- In4PAs3 (Pmn21): PET-MAD-S 1.6 (machine-learned potential) E_form -0.38 eV atom⁻¹
- LaPdSn (Pnma), (001) surface, 15.8 Å film: DFT-r2SCAN density of states within about 0.2 eV of the Fermi energy 0.585 states/eV per atom